First-principles data

FeRhTeO6 [P42nm] was studied in r²SCAN+U, where its asymptotic Curie temperature equals -88 K. Ba2AgAu3Zn4 [P-4m2, #115] was studied in r2SCAN meta-GGA, where its electronic density of states at the Fermi level N(EF) equals 0.43 per eV per atom. Th3Ni4Si4 [Immm, #71] was studied in r2SCAN meta-GGA, where its reflectivity for light of wavelength 450 nm equals 47 %, its reflectivity for light of wavelength 550 nm equals 48 %, its reflectivity for light of wavelength 633 nm equals 47 % and its reflectivity for light of wavelength 650 nm equals 47 %. Within r²SCAN+U, K3Ca2PuO6 [C2/m, #12] is found to have a main component Vzz of the EFG tensor at Ca of 2.94 ×10²¹ V/m², a Ca-site field-gradient asymmetry parameter of 0.04, an unsigned quadrupole coupling constant (QCC) of Ca of 2.90 MHz and a highest-frequency Ca NQR line of 0.621 MHz. Within r2SCAN meta-GGA, EuHgSn [P63mc, #186] is found to have a ρλ figure of merit along the worst transport axis of 165 ×10⁻¹⁶ Ω m² and a transport spin polarisation of 35 %. Within r²SCAN+U, Sr4Ca4Mn7TiO24 [Cm, #8] is found to have a heat of formation of -2.63 eV per atom. Sc2ZrInB [P4/mmm, #123] was studied in r2SCAN meta-GGA, where its main component Vzz of the EFG tensor at B equals -0.23 ×10²¹ V/m², its B-site field-gradient asymmetry parameter equals 0.00, its unsigned quadrupole coupling constant (QCC) of B equals 0.222 MHz and its highest-frequency B NQR line equals 0.111 MHz. Ti5Nb [Amm2] was studied in r2SCAN meta-GGA, where its net magnetic moment μ equals 0.00 μB per atom. Within r2SCAN meta-GGA, Zr2ZnGa2 [C2/m, #12] is found to have a CIE L* of 74, an a* (CIELAB colour) of 3, a CIE b* of 3 and a CIELAB chroma of 4. Sc2MnRu5Si2 [P4/mbm, #127] was studied in r2SCAN meta-GGA, where its heat of formation equals -0.61 eV per atom. BaAgScS3 [Pnma, #62] was studied in r2SCAN meta-GGA, where its mean Bader basin volume V_Bader of Ag equals 18.1 Å3, its mean Bader basin volume V_Bader of Ba equals 26.1 Å3, its mean Bader basin volume V_Bader of Sc equals 10.4 Å3 and its mean Bader basin volume V_Bader of S equals 28.2 Å3. Ca2Ru2B2C [C2/m] was studied in r2SCAN meta-GGA, where its main component Vzz of the EFG tensor at C equals -2.59 ×10²¹ V/m² and its C-site field-gradient asymmetry parameter equals 0.58. Within r²SCAN+rVV10, KI2Br6 [C2/c, #15] is found to have a heat of formation of -0.43 eV per atom. Cr2Pd9Ag [P4/mmm, #123] was studied in r²SCAN+SOC, where its Cr orbital moment for magnetization along the c axis equals 0.021 Bohr magnetons and its local orbital moment on Cr for spin quantisation along the a axis equals 0.025 Bohr magnetons. K2TiMo3O12 [R-3m] was studied in r2SCAN meta-GGA, where its number of electrons in occupied 3p states per K atom equals 6.0, its band center ε_3p − E_VBM of occupied K states equals -12.06 eV, its number of electrons in occupied 3d states per Ti atom equals 1.9, its band center ε_3d − E_VBM of occupied Ti states equals -2.81 eV, its number of electrons in occupied 4d states per Mo atom equals 3.3 and its band center ε_4d − E_VBM of occupied Mo states equals -4.08 eV. Ti2Co4GaGe [R-3m] was studied in r2SCAN meta-GGA, where its bulk modulus B0 equals 195 GPa.